- TcCoSr2O6(100) slab (I4/m), 8.2 Å thick film: DFT (PBEsol) (remark: not the ground state) electronic density of states near the Fermi level (within about 0.2 eV) 0.427 states/eV per atom, spin polarization near the Fermi level -94.23 %, largest on-site spin moment 2.313 Bohr magnetons